Calculated properties

Cu2MgO3 in Pmmn / r2SCAN+U+rVV10 / net magnetic moment: 0.00 μB per atom
orthorhombic Ti₃Sr₃O₈ in Cmmm, orthorhombic, double counting: following, bands: r2scan, kelvin: 600, wavelength: 633 / r2SCAN+DMFT at 600 K with no U on the anions / paramagnet's gap in DMFT's optics: 0.0 eV / reflectance at 633 nm by DMFT: 9 % / absorption coefficient at 633 nm by DMFT: 4.3 per μm / weight of the conductivity under 0.5 eV by DMFT, as a share of the bands': 84 % / solar absorptance of a metal's flat surface by DMFT: 76 % / daylight transmittance of a 10 nm film by DMFT: 93 %
monoclinic titanium dioxide in C2/m, monoclinic / r2SCAN meta-GGA / computed band gap: 3.29 eV [measured: TiO2 (phase not stated): band gap 3.1 eV (approximate)]
Zn2W3O8 in P63mc, temperature: 300 / Boltzmann equation in the hybrid HSE06 / mean lattice thermal conductivity at 300 K by the Boltzmann equation in HSE06: 11.66 W/(m K) / lattice thermal conductivity in its worst direction at 300 K by the Boltzmann equation in HSE06: 6.53 W/(m K) / ratio of the best direction's lattice thermal conductivity to the worst's at 300 K by the Boltzmann equation in HSE06: 2.18 / mean width of the phonons, as a share of their frequency, at 300 K by the Boltzmann equation in HSE06: 1.09 % / share of the lattice thermal conductivity that is tunnelling between modes at 300 K by the Boltzmann equation in HSE06: 2.15 %
tetragonal lithium thiogallate in I4̄2d, tetragonal, (110) surface / r2SCAN+rVV10 / ionization potential: 6.56 eV
ReRuOs in Cmcm / r2SCAN meta-GGA / volume: 14.0 Å³ per atom
hexagonal Al₂Be₃Cu in P6₃/mmc, hexagonal / r2SCAN meta-GGA / logarithmic mean energy of the phonons that couple: 35.1 meV / London penetration depth without defects in r2SCAN: 43 nm / coherence length without defects in r2SCAN: 1561 nm / product of λ and the phonons' mean square energy in r2SCAN: 768 meV²
cubic BiCa₃SrTe₃ in Pm3̄m, cubic / r2SCAN meta-GGA / logarithmic mean energy of the phonons that couple in r2SCAN: 7.4 meV / product of λ and the phonons' mean square energy in r2SCAN: 48 meV²
trigonal Se₃S in P3₁21, trigonal / HSEsol / volume: 26.6 Å³ per atom
rhombohedral IrGaSe₃ in R3m, rhombohedral / r2SCAN+rVV10 / shear modulus: 32 GPa / Young's modulus: 79 GPa
NiZrS2 in P3m1 / r2SCAN+rVV10 / density: 5.28 g/cm³ / energy above competing phases: -4 meV/atom / cohesive energy: 5.66 eV/atom
monoclinic In₂KCsSb₈ in P2, monoclinic, temperature: 300 / r2SCAN+rVV10 / lattice thermal conductivity in its best direction at 300 K by the Boltzmann equation in r2SCAN: 0.81 W/(m K) / mean lattice thermal conductivity with one isotope of each element at 300 K by the Boltzmann equation in r2SCAN: 0.50 W/(m K) / share of the heat-carrying phonons' scattering that is by four-phonon collisions at 300 K by the Boltzmann equation in r2SCAN: 22.0 % / free path beyond which half of the heat is carried at 300 K by the Boltzmann equation in r2SCAN: 22.1 nm / lattice thermal conductivity along a at 300 K by the Boltzmann equation in r2SCAN: 0.81 W/(m K) / lattice thermal conductivity along b at 300 K by the Boltzmann equation in r2SCAN: 0.47 W/(m K)
monoclinic Ta₇Hf₃C₆ in Pm, monoclinic / r2SCAN meta-GGA / computed band gap: 0.00 eV
cubic ammonium hexafluorosilicate in Fm3̄m, cubic / r2SCAN meta-GGA / distance of the first peak above the first inflection: 0.6 eV
AlReO4 in I-4m2, (112) surface / r2SCAN meta-GGA / surface energy: 0.67 J/m²
orthorhombic VOsO₄ in Cmmm, orthorhombic / r2SCAN+U / volume: 10.4 Å³ per atom